First-principles data

Formula	Space group	Method	Result
HgGeTeO6	P312	HSE06	calculated Eg^dir 3.19 eV; calculated band gap including spin-orbit coupling 2.29 eV; calculated direct band gap with SOC 3.13 eV
ZrCoNiSi2	I-4m2	r2SCAN	electronic density of states at the Fermi level N(EF) 0.36 per eV per atom